{"compound": "La3Mg4Rh4", "space_group": "Immm", "method": "r²SCAN", "unscreened plasma energy of free electrons [eV]": 3.37, "least unscreened plasma energy over polarisations [eV]": 2.76, "lowest plasmon [eV]": 11.59, "plasmonic quality −ε1/ε2 at 633 nm": 0.16, "sunlight absorbed by an opaque piece [%]": 40, "daylight through a 10 nm film [%]": 21}